formula	system	method	remark	segregation energy from the same sort of site in bulk Al3Sc (negative if bound) (most stable site) [eV]
Co_Al at the Σ3 (112)[1-10] STGB in L1₂ Al3Sc	0.61 solute atoms per nm²	PBEsol	not checked against measurements	-0.36